Calculated properties

Formula  Symmetry  System  Functional  Remark  Result
vanadium carbide  Fm-3m  hydrogen at an interstitial site (H_i), under 1 bar of H2, if no compound forms  PBEsol on rescaled r2SCAN geometries  not checked against measurements; run without spin, though r2SCAN would give the crystal moments  log10 of the solubility in H atoms per host atom (100 °C) -24.8; log10 of the solubility in H atoms per host atom (400 °C) -15.1; log10 of the solubility in H atoms per host atom (800 °C) -10.6
ordinary oxygen site in the vicinity of the interface of amorphous SiO2 on amorphous InGaZnO4, model #2  -  2.3 Å into the amorphous InGaZnO4 from interface 1, total charge +1, reaction: O-H → H on another O, sought towards the channel's middle  r2SCAN + harmonic transition-state theory  one path at one site in one model; only H's modes are counted; no tunnelling; not checked against measurements  kinetic isotope effect on the forward rate, hydrogen over deuterium (at 125 °C) 3.3; kinetic isotope effect on the forward rate, hydrogen over deuterium (at 400 °C) 2.1; kinetic isotope effect on the reverse rate, hydrogen over deuterium (at 125 °C) 3.7; kinetic isotope effect on the reverse rate, hydrogen over deuterium (at 400 °C) 2.4
bare Rh(111) surface  -  N atom (in C6H18HfN3; bonded to 2 C and Hf, and to Rh of the surface; one of 2 alike) of the adsorbed product of the step Hf(NMe2)4 → Hf(NMe2)3* + NMe2*, coverage 1.01 per nm²  RPBE ΔSCF on r2SCAN+rVV10 geometries  not checked against measurements; the product may have lower forms  core-level N 1s binding-energy shift (relative to N bonded to 2 C and Hf in gaseous Hf(NMe2)4, after adding the adsorbate-free surface's work function) 0.56 eV
monoclinic (P21/c) ZrO2 with Sc on 6.25% of the cation sites and Nb on 6.25% of the cation sites  -  stress-free, one quasi-random Zr28Sc2Nb2O64 cell  r2SCAN+rVV10  not checked against measurements  Hill bulk modulus 168 GPa; Hill shear modulus 92 GPa
rutile-phase TiO2  -  (110) film strained 50% of the way to the lattice of RuO2, space group Cmm2, the ideal rutile cell's axes a ≤ b  r2SCAN+rVV10  not checked against measurements; functionals disagree on how polar it is; the cell is polar, so this may be a frozen ferroelectric's response; undoped rutile TiO2 comes out much too soft  ionic polarization from formal charges 12.8 μC/cm²
polar orthorhombic (Pca21) HfO2  -  (111) film at +2% biaxial strain, uniform polarization reversal through the tetragonal structure  r2SCAN+rVV10  this method missed its lab check; the tetragonal structure is no minimum here, so the path may pass by others; real films switch at far lower fields  intrinsic coercive field from the path's steepest slope (forward) 15.5 MV/cm; intrinsic coercive field from the path's steepest slope (backward) 15.5 MV/cm
ZrO2(-111) (monoclinic, hydroxylated, bridging OH at 4.5 nm⁻²)  -  surface O atom (bonded to O and 3 Zr; 1.1 Å below the adsorbate-free surface's top heavy atom) beside reacted F2 (split into 2 × F (on Zr)), coverage 0.75 per nm²  HSE06 ΔSCF on r2SCAN+rVV10 geometries  its lab check passed, but had no case like this; other products may be lower; less sure, as electrons probably drifted into a level that the hole pulls down  core-level O 1s binding energy (from the vacuum level of the adsorbate-free surface, calibrated to one measured line) 537.84 eV; core-level O 1s binding-energy shift (relative to the substrate's own line) 3.21 eV
In-Ga-Zn oxide (amorphous, 1:1:2 metal atomic ratio)  -  Zn atom (bonded to 4 O; 3.38 Å from the defect) at an O vacancy holding two H (charge 0; as two H on metals; the missing O was bonded to 1 In, 1 Ga and 2 Zn; nearest metals In at 1.9 Å, Zn at 2.4 Å, Zn at 2.4 Å, Ga at 2.7 Å and Zn at 3.4 Å)  r2SCAN meta-GGA  such values missed their lab check; a learned potential made the glass; includes a lasting rearrangement of the glass  quadrupole coupling C_Q of ⁶⁷Zn 33.4 MHz; field-gradient asymmetry η 0.62
cyclo[C(CH2CH3)CH2CH2CH2CH2] adsorbed on Ru(0001)  -  -  rev-vdW-DF2  some starts fell apart, so it may be short-lived  shortest bond from adsorbate C to surface Ru 2.20 Å; longest C-C bond length within the adsorbate 1.54 Å
gaseous GaBr3  -  name: gallium tribromide  binary-encounter-Bethe (BEB) theory on Hartree-Fock orbitals with an ωB97M-V threshold  not checked against measurements  total electron-impact ionization cross section at 12 eV 0.198 Å²; total electron-impact ionization cross section at 15 eV 2.40 Å²; total electron-impact ionization cross section at 20 eV 6.09 Å²; total electron-impact ionization cross section at 30 eV 10.4 Å²; total electron-impact ionization cross section at 50 eV 13.4 Å²; total electron-impact ionization cross section at 70 eV 13.8 Å²
cleavage of chlorine from surface-bound NbCl2, with NbCl and Cl both staying adsorbed, on NbSi2(10-12) terminated by silicon  -  -  r2SCAN+rVV10//rev-vdW-DF2  the same calculation in rev-vdW-DF2 missed its lab check; the surface itself rearranges; the saddle has no imaginary mode on a rigid slab  activation barrier from the adsorbed reactant 0.25 eV
Cl on O's site in amorphous In-Ga-Zn oxide (In:Ga:Zn = 4:2:3)  -  mean over sites, Fermi level at the conduction band minimum, against ½Cl2 and ½O2  HISS  a learned potential made the glass; not checked against measurements  formation energy (charge +1) 2.09 eV
Si40C44H60 model of a-SiC:H at 42 at% H  -  reaction Si-H + NH3 → Si-NH2 + H2 of one molecule with one Si-H bond, at one 1.5 Å bond picked for a low product, with the attacked Si bonded to 1 H and 3 C, and the leaving H to 1 Si, before the molecule comes  r2SCAN+rVV10  the glass is a bond-switching model  Bader charge of the attacked Si 2.71 e; Bader charge of the leaving H -0.66 e
one Ne atom on free-standing monolayer 1H-WS2 with one S vacancy in the upper face  -  -  rev-vdW-DF2 on r2SCAN+rVV10 geometries  r2SCAN+rVV10 missed its lab check on the few such cases measured; partly strain, at r2SCAN+rVV10's lattice constant  energy relative to the free gas (at the transition state for passing through) 9.06 eV; barrier to pass through the sheet from its physisorption well on the upper side 9.12 eV
clean (10-10) surface of AlN  -  Cl atom (in ClMoO2; bonded to Mo) of the adsorbed product of the step MoO2Cl2 → MoO2Cl* + Cl*, coverage 1.08 per nm²  r2SCAN on r2SCAN+rVV10 geometries  the product may have lower forms  Bader charge of Cl (ground state) -0.51 e; Bader charge of Cl (with the core hole, counting its charge) 0.11 e; adsorbate's gain of Bader electrons with the core hole (which overstates the charge transfer) 0.30
magnesium aluminate spinel  Fd-3m  chlorine at an interstitial site (Cl_i)  HSE06 hybrid DFT  a lower state may be missing; a further charge may be stable; the guest may have taken a host atom's site; this method missed its lab check  lowest stable charge -1 e
IGZO  P2/m  pair made of an oxygen vacancy and aluminum substituting for gallium (V_O–Al_Ga), with its cations ordered, on the O site with 1 Ga + 3 In neighbours at a mean 2.15 Å, net spin 1 μB at charge +1 and 0 μB at charge 0, in a metastable form at charge 0  HSE06 hybrid DFT  one charge is never the lowest (negative U); the pair isn't bound at some charges; such values missed their lab check  relaxation energy (charge +1, from the geometry of charge 0) 0.97 eV; Huang Rhys factor (charge +1, from the geometry of charge 0) 43; effective phonon energy (charge +1, along the +1/0 configuration coordinate) 18 meV; effective phonon energy (charge 0, along the +1/0 configuration coordinate) 19 meV; emission width at 0 K (hole capture at charge 0) 0.44 eV
Na adatom on a freestanding InSe monolayer  -  -  r2SCAN+rVV10  depends on the cell's size; such values missed their lab check  transition level above valence band (0/-1) 2.54 eV; transition level below conduction band (0/-1) -0.47 eV; transition level relative to the vacuum level (0/-1) -3.72 eV
decomposition of *CNH2 to *NH2 and *C over IrSi(011) with Si termination (axis convention b < a < c)  -  -  harmonic transition-state theory on rev-vdW-DF2  this method missed its lab check on barriers  log10 of the forward rate constant in s⁻¹ (200 °C) -0.6; log10 of the forward rate constant in s⁻¹ (300 °C) 1.8; log10 of the forward rate constant in s⁻¹ (400 °C) 3.4; log10 of the backward rate constant in s⁻¹ (300 °C, per site at unit coverages) 5.3
amorphous SiO2 with 4.1 OH per nm²  -  reaction O-H* + HfCp(OMe)3 → O-Hf(OMe)3* + CpH (HfCp(OMe)3 = (cyclopentadienyl)trimethoxohafnium), 1.45 nm² cell  ωB97M-V//r2SCAN+rVV10  r2SCAN+rVV10 missed its lab check on barriers; one patch of a glass that a learned potential made; the reference surface relaxed to a lower form; the slab has a lower form  transition-state energy (relative to the separated reactants) -0.29 eV
the gas-phase dissociation TiO(OH)2⁺ → Ti(OH)2 + O⁺  -  -  ωB97M-V//ωB97X-D3(BJ)  not checked against measurements  dissociation energy at 0 K 10.26 eV
cubic diamond (carbon)  -  pair made of hydrogen at an interstitial site and a carbon self-interstitial (H_i–C_i), in its lowest form at each charge  r2SCAN meta-GGA  -  lowest principal value of the elastic dipole (positive if it expands the crystal) (charge +1, Fermi level at the valence band top) 21.0 eV; middle principal value of the elastic dipole (positive if it expands the crystal) (charge +1, Fermi level at the valence band top) 26.5 eV; highest principal value of the elastic dipole (positive if it expands the crystal) (charge +1, Fermi level at the valence band top) 61.0 eV
C in place of one Si atom 3.0 Å below the Co/Si-terminated CoSi(100) surface  -  C relaxes off the site  r2SCAN+rVV10 on rescaled rev-vdW-DF2 geometries  the same calculation in rev-vdW-DF2 missed its lab check on pure metals; the slab may have a lower magnetic state  segregation energy (from the like site 4.4 Å deep, negative if this site is favored) -0.11 eV
aqueous reaction H3PO4 + Hf(NH2)3(NHHf(NH2)3) → Hf(NH2)4 + P(O)(OH)2(OHf(NH2)3)  -  undissociated molecules at 1 mol/L in pure water, no explicit solvent  r2SCAN-D4/SMD//B3LYP-D4  checked against only a few measurements  Gibbs energy of reaction at 25 °C -144.6 kJ/mol
a-Si3N4 surface model with 4.3 NH2 sites and 4.3 NH sites per nm²  -  etch step (*N)2(*NH)Si(NH2) + H2O(g) → (*N)(*NH)Si(NH2)(OH) + *NH (H2O breaking the Si-N back bond (to *N)), at the Si that starts bonded to N at 1.71, N at 1.71, N at 1.81 and N at 1.85 Å, whose 1.85 Å bond breaks, 1.16 nm² cell  HSE06-D3(BJ)//r2SCAN+rVV10  not checked against measurements; one patch of a glass that a learned potential made; one site of one small amorphous model; the surface is metastable, as it has a lower form  adsorption energy before reaction (negative if bound) -0.68 eV
a free-standing (-111) film of 6 cation layers cut from monoclinic (P21/c) Hf0.5Zr0.5O2  -  Hf and Zr in alternate planes, 2×1 cell, bare  one-shot HSE06 on r2SCAN+rVV10 orbitals and geometries  this method missed its lab check; the k-mesh can miss a band edge  ionisation energy (from the bulk band edge, mean of both faces) 7.95 eV
gas-phase reaction TaCl2(OiPr)3 → TaCl(OiPr)3 + Cl  -  -  a collision-limit estimate on ωB97M(2)//PBE0-D3(BJ)  not checked against measurements  log10 of an upper bound on the high-pressure rate constant in s⁻¹ (200 °C) -31.4; log10 of an upper bound on the high-pressure rate constant in s⁻¹ (300 °C) -22.9; log10 of an upper bound on the high-pressure rate constant in s⁻¹ (400 °C) -16.9
ligand substitution reaction [In(H2O)6]³⁺ + C2H4N4 → [In(C2H4N4)(H2O)5]³⁺ + H2O in water  -  ligand, in any protonation state: 3-amino-1,2,4-triazole  LC-ωPBE-D3(BJ)/SMD//B3LYP-D4 with no outer waters  the same calculation in ωB97M-V/SMD missed its lab check; the method's mean absolute error on like measurements is 8.8 log units  log10 of the binding constant at 25 °C 5.7
In2O3 (bixbyite), (111) surface, no adsorbates  -  reaction InCl3(PMe3)* + PMe3(g) → InCl3(PMe3)2* at a top In atom (originally bonded to 5 O), 1.78 nm² cell  rev-vdW-DF2//r2SCAN+rVV10  not checked against measurements; a state may be metastable  reaction energy of the ligand's uptake -0.89 eV
Hf2Si2O5N2 (amorphous)  -  reaction Hf-N + H2O → Hf-OH + H-N of one molecule with one Hf-N bond, at one 2.08 Å bond picked as typical, with the attacked Hf bonded to 5 O and 2 N, and the leaving N to 1 Si and 2 Hf at angles of 106° and 122° to the bond  PBE0-D3(BJ) on r2SCAN+rVV10 geometries  barely checked against measurements; a learned potential made the glass; other bonds change too; probably about 0.2 eV too low, to judge by coupled cluster on molecules; the search is unsure in glasses with a metal; includes the molecule's move from another atom, where it may react more easily; the attacked bond doesn't fully break  activation barrier (from the molecule's lowest state beside the bond) 1.71 eV
the aqueous cleavage of the In-Sb bond of In(OH)2(H2O)-SbH2 (a cluster model of InSb) by acid hydrolysis with H3O⁺  -  3 further explicit waters, etchant at 1 mol/L, hydrolysis  r2SCAN-D4/SMD//B3LYP-D4  this method missed its lab check; the metal has fewer neighbors than in many solids, so may react far more easily than its film; the metal may hold too few waters; ωB97M-V's barriers on metals are below measured ones  Gibbs energy barrier at 25 °C (largest rise from the reactants or any minimum reached first) 115.8 kJ/mol; log10 of the Eyring rate per bond in s⁻¹ (25 °C, 1 mol/L of etchant) -7.5
interstitial H in non-crystalline In-Zn oxide of metal ratio In:Zn = 2:1  -  168-atom sample no. 5  HSE06 + transition-state theory with r2SCAN prefactors  a learned potential made the glass; the activation energy is too high, to judge by measurements  activation energy of the defect's diffusivity (charge +1, 100 to 400 °C) 1.36 eV; log10 of the diffusivity's Arrhenius prefactor in cm²/s (charge +1, 100 to 400 °C) -1.0